Computed values

Crystal, Symmetry, System, Method, Remark, Result
"β-Si3N4(0001) with 6.0 OH and 6.0 NH per nm², carrying the product of O-H* + MoF6 → O-MoF5* + HF", -, "reaction MoF5* + H2 → MoHF4* + HF, 10 Pa gas pressure, 1.50 nm² cell", transition-state theory on HSE06-D3(BJ)//r2SCAN+rVV10, not checked against measurements; the slab has a lower form, "Arrhenius activation energy for reaction from the adsorbed state (250 °C) 1.44 eV; log10 of the first-order rate constant for reaction of the adsorbed species, in s⁻¹, at 250 °C -4.0; log10(k_rev/s⁻¹) at 250 °C 4.4; Arrhenius activation energy of the gaseous product's desorption step, 250 °C 0.43 eV; log10 k in s⁻¹ for the product desorption step at 250 °C 11.8; log10 of the probability of reaction per gas-surface collision at 250 °C -16.9"
"Si0.5Ge0.5(100)-(2×1), with one H on each dimer atom", -, "etch step (*GeH)(*Si)2SiH + H2O(g) → (*GeH)(*Si)SiH(OH) + *SiH (H2O breaking the Si-Si back bond), at the Si that starts bonded to H at 1.49, Si at 2.35, Si at 2.36 and Ge at 2.46 Å, whose 2.36 Å bond breaks, 1.22 nm² cell", transition-state theory on HSE06-D3(BJ)//r2SCAN+rVV10 with a ωB97M-V cluster correction, r2SCAN+rVV10 missed its lab check on barriers; one random arrangement of the alloy, log10 of the reaction rate per free site in s⁻¹ from the gas phase at 1 Torr and 25 °C -20.9; log10 of the reaction rate per free site in s⁻¹ from the gas phase at 1 Torr and 250 °C -10.9; log10 of the reaction rate per free site in s⁻¹ from the gas phase at 1 Torr and 600 °C -5.5; log₁₀[k(25 °C)/s⁻¹] for reaction from the adsorbed complex -15.6; log₁₀[k(250 °C)/s⁻¹] for reaction from the adsorbed complex -4.4
Ir, Fm-3m, "unsupported 0.41-nm-thick nanosheet with (110) faces, made, conduction along [1-10] at 300 K, 3 atomic planes thick", DFT (r2SCAN), not checked against measurements, ballistic conductance normalised to width 8.67 G₀/nm; Sharvin conductance per unit area 1.64 ×10¹⁵ S/m²; Sharvin conductance per unit area relative to the bulk value 0.820; conductivity relative to bulk at the same constant relaxation time 0.651
"mono-Cl-terminated Ge(111), one Cl per top-layer Ge", -, "etch step (*Ge)3GeCl + Cl(g) → (*Ge)2GeCl2 + *Ge• (Cl• breaking the Ge-Ge back bond), 1.25 nm² slab cell", HSE06-D3(BJ)//r2SCAN+rVV10, this method missed its lab check on barriers; a barrierless path may exist; a lower path may exist; its electronic state is in doubt; semilocal DFT tends to lower or remove radicals' barriers; the saddle may be that of another motion; without the halogen atom's spin-orbit coupling, transition state energy with respect to the separated reactants 0.38 eV
isolated HfO2(010) slab of 6 cation layers cleaved from the bulk polar orthorhombic Pmn21 phase, -, "hkl relative to a 3.4 Å × 5.1 Å × 3.8 Å cell, unpassivated", PBEsol on r2SCAN+rVV10 geometries, not checked against measurements, surface formation energy (mean of both faces) 1.00 J/m2; energy difference E − E_m (m: bulk monoclinic P21/c phase) 383.3 meV per cation; energy of the parent bulk crystal relative to the bulk monoclinic (P21/c) phase 115.1 meV per cation; magnitude of the vacuum potential step across the slab 0.00 eV
gas-phase ion-pair dissociation e⁻ + IrCl(CO)2 → Ir(CO)2⁺ + Cl⁻ + e⁻, -, -, B2GP-PLYP-D3(BJ)//ωB97X-D3(BJ), not checked against measurements; a ground state's spin is unsure, minimum energy thermochemically required for the reaction at 0 K 9.00 eV
LaRhIn, P-62m, r2SCAN-optimized geometry, r2SCAN with spin–orbit coupling + Boltzmann transport with a constant relaxation time, the same calculation in r2SCAN missed its lab check on Hall coefficients for a constant mean free path; a component's sign depends on the scattering that is assumed, "low-field Hall coefficient R_0 for H ∥ a at T = 295 K -2.54 ×10⁻¹⁰ m³/C; low-field ordinary Hall coefficient R_H at 295 K for B ∥ c -3.76 ×10⁻¹⁰ m³/C; ordinary ⟨R_H⟩ (295 K, B → 0, orientation average) -2.95 ×10⁻¹⁰ m³/C"
dissociation of adsorbed PF into adsorbed F and P on Rh(211), -, -, rev-vdW-DF2, not checked against measurements, reaction energy with each species adsorbed separately 0.00 eV
isolated Sb⁰–Cs⁰ atom pair, -, "lowest-energy state found, with respect to the isolated atoms", scalar-relativistic ωB97M-V, not checked against measurements, E_int at R = 0.35 Å 10021.5 eV; E_int at R = 0.4 Å 7024.9 eV; E_int at R = 0.45 Å 5045.7 eV; E_int at R = 0.5 Å 3723.4 eV; E_int at R = 0.6 Å 2078.8 eV; E_int at R = 0.7 Å 1242.8 eV
"La- and Nb-codoped o-HfO2 (Pca2₁), La at 3.12% and Nb at 3.12% of the cation sublattice", -, "cell and ions relaxed to zero stress, single Hf30LaNbO64 SQS cell, single-domain state, 1 along the long axis, 3 along P measured from the fluorite phase", r2SCAN+rVV10, not checked against measurements, second-order elastic constant C11 384 GPa; second-order elastic constant C22 407 GPa; second-order elastic constant C33 389 GPa; second-order elastic constant C23 134 GPa; second-order elastic constant C13 113 GPa; second-order elastic constant C12 151 GPa
"Hf0.5Zr0.5O2:Ga (Pca2₁, 6.25% cation-site substitution, 1.56% of O sites vacant for charge balance)", -, "zero pressure, single Hf15Zr15Ga2O63 SQS realization, uniform (no nucleation or domain walls) switching via Pbcm with through-plane O displacement past the cations", DFT-LDA, the same calculation in r2SCAN+rVV10 missed its lab check; real films switch at far lower fields, "homogeneous-switching coercive field from the path's steepest slope, forward 17.0 MV/cm; E_c,int from the path's maximum slope, backward direction 15.7 MV/cm"
amorphous InGaZnO4 of low density (4.75 g/cm³), -, "Ga atom (bonded to 4 O; 3.31 Å from the defect) at an O vacancy (charge +2; the missing O was bonded to 1 In, 1 Ga and 1 Zn; nearest metals Zn at 2.0 Å, In at 2.3 Å, Ga at 2.9 Å, Zn at 3.2 Å and Ga at 3.3 Å)", DFT (r2SCAN), such values missed their lab check; a learned potential made the glass, quadrupole interaction constant C_Q of the ⁷¹Ga nucleus -24.7 MHz; EFG tensor asymmetry 0.74
Si–N bond-breaking reaction of Si(NHSiH3)2(OH)-NHSiH3 (a cluster representing silicon nitride) with HF and HCl in water, -, "1 M pre-complexed etchant, +3 explicit H2O, associative route", PBE0-D3(BJ)/SMD//B3LYP-D4, this method missed its lab check; the change with temperature is unreliable; ωB97M-V's Si-N barriers are far below those from measured etch rates, decadic logarithm of the Eyring–Polanyi rate per bond in s⁻¹ at 80 °C with the pre-formed etchant complex at 1 mol dm⁻³ 5.8
gas-phase dissociative ionization e⁻ + TiCp(OH) → TiCp + OH⁺ + 2 e⁻, -, -, B2GP-PLYP-D3(BJ)//ωB97X-D3(BJ), not checked against measurements; a ground state's spin is unsure, minimum energy thermochemically required for the reaction at 0 K 18.46 eV
"adsorbed N(CH3)2 on Si-terminated PtSi(011), with lattice axes ordered b < a < c", -, slab cell with a surface area of 1.58 nm², rev-vdW-DF2, not checked against measurements, "mean energy of formation per adspecies at a surface density of 0.6 nm⁻², relative to CH4(g), NH3(g) and H2(g) 0.48 eV; mean energy of formation per adspecies at a surface density of 1.9 nm⁻², relative to CH4(g), NH3(g) and H2(g) 0.47 eV; mean energy of formation per adspecies at a surface density of 2.5 nm⁻², relative to CH4(g), NH3(g) and H2(g) 0.48 eV; mean energy of formation per adspecies at a surface density of 3.2 nm⁻², relative to CH4(g), NH3(g) and H2(g) 0.49 eV; mean energy of formation per adspecies at a surface density of 3.8 nm⁻², relative to CH4(g), NH3(g) and H2(g) 0.50 eV; mean energy of formation per adspecies at a surface density of 4.4 nm⁻², relative to CH4(g), NH3(g) and H2(g) 0.56 eV"
a regular O atom near the interface of amorphous Al2O3 on amorphous InGaZn4O7, -, "3.8 Å into the amorphous InGaZn4O7 from interface 2, total charge +1, reaction: among the atoms of O-H, a step that breaks Zn-O, Zn-O and O-H and forms Zn-O and O-H", r2SCAN + transition-state theory with a kT/h prefactor, one path at one site in one model; a more direct path may be much lower; not checked against measurements, log10(k_f/s⁻¹) with zero-point energy correction at 125 °C 0.3; log10(k_f/s⁻¹) with zero-point energy correction at 400 °C 5.7; log10(k_rev/s⁻¹) with zero-point energy correction at 125 °C 6.1; log10(k_rev/s⁻¹) with zero-point energy correction at 400 °C 9.1